Computed values

crystal  case  functional  remark  isotropic hyperfine parameter a(⁶⁹Ga) [MHz]  anisotropic part (A∥ − a_iso)/2 of the ⁶⁹Ga hyperfine interaction [MHz]
GaN  Hg_Ga center, charge +1, spin 1, about Cs symmetry, nucleus: Ga with 4 N at 1.93 to 1.95 Å, 1.95 Å from the atom with the most spin, mean of 3 alike  PBEsol on HSE06 geometries  the isotropic part lacks core polarization  -26.9  0.78